First-principles data

Formula & Symmetry & Case & Method & Remark & Electron band mass [m_0] & lab value \\
\hline
trigonal TlGeS3 & P-31m, no. 162 & - & r2SCAN+rVV10 & - & 0.15 & - \\
monoclinic S & C2/c, no. 15 & (100) in-plane biaxial strain of -0.75% & r2SCAN+D3(BJ) & - & 0.77 & - \\
CFN & Imm2 & - & r2SCAN+D3(BJ) & - & 0.77 & - \\
rhombohedral KNbO3 & R3m, no. 160 & [11-20]–[1-100] shear strain: +1.5% & optPBE-vdW & - & 0.76 & - \\
hexagonal Al2TeSe & P63mc, no. 186 & - & DFT-LDA & - & 0.40 & - \\
Ca5S4Se & C2/m & +0.75% shear strain between [001] and [010] & r²SCAN & doubtful & 0.42 & - \\
tetragonal Na2SnBrI3 & I4mm, no. 107 & P = 3 GPa & HSE & - & 0.09 & - \\
C10H24Cu2N4O8 & P-1 & at 4 GPa & DFT-LDA & not the ground state; doubtful: the gap is so narrow that the bands may be inverted & 2.69 & - \\
Tl4CdHgSi2Se8 & P-42m & - & DFT-LDA & - & 0.39 & - \\
trigonal Mo2S2SeTe & P3m1, no. 156 & - & DFT-LDA & doubtful & 0.69 & - \\
monoclinic BaSrGa2F10 & C2, no. 5 & - & GGA-PBEsol & - & 0.60 & - \\
C10H14O4Pt & P-1 & at 6 GPa & r2SCAN+rVV10 & - & 1.85 & - \\
triclinic RbGaBr6 & P1, no. 1 & - & EV93 & doubtful & 2.58 & - \\
orthorhombic BaCaSnO4 & Cmc21, no. 36 & - & r²SCAN & - & 0.43 & - \\
triclinic C5H5N3S & P-1, no. 2 & - & MS1 & - & 2.32 & - \\
triclinic C12H24N2Te2 & P-1, no. 2 & - & r2SCAN+D3(BJ)-ATM+SOC & - & 2.80 & - \\
monoclinic NaAuTeSe2 & C2/c, no. 15 & - & PBEsol+D3 & doubtful: it relaxed to a cell whose proportions differ from the given one's by over 8% & 0.22 & - \\
orthorhombic GaNbF8 & Cmmm, no. 65 & - & r2SCAN+D3(BJ) & doubtful & 6.20 & - \\
hexagonal SnO2 & P6222, no. 180 & - & rev-vdW-DF2 & - & 0.36 & SnO2 (P42/mnm): electron mass = 0.3 m_e (density-of-states) \\
trigonal CsKZn2As2 & P-3m1, no. 164 & - & PBEsol+D3 & - & 0.06 & - \\
C4H10NO5Re & Pca21 & at 0.5 GPa & vdW-DF-cx & doubtful & 9.18 & - \\
triclinic IBrCl2 & P-1, no. 2 & - & r2SCAN+D4 & - & 0.61 & - \\
trigonal Mg6SeS2Te3 & P31m, no. 157 & +1% (0001) biaxial strain, out-of-plane dimension fixed & HSE & - & 0.24 & - \\
rhombohedral Pb2Cd2S3Se & R3m, no. 160 & - & r²SCAN & - & 0.23 & - \\